DFT-r2SCAN gives tetragonal GeSi₂C₂Sn (I4̄m2, no. 119) a calculated electronic band gap of 0.0 eV.
B3PW91 gives orthorhombic Y₃Sc₂InN₆ (Cmmm, no. 65) a calculated electronic band gap of 1.8 eV.
DFT-r2SCAN gives orthorhombic AlInSbBi (Pmm2, no. 25) (under biaxial strain of -0.8% in the (010) plane) a cell volume per atom of 33 Å3/atom.
DFT-HSE06 gives tetragonal MgScNO (P4/mmm, no. 123) (uniaxial strain ε = +2.4% along [001]) a calculated electronic band gap of 2.0 eV.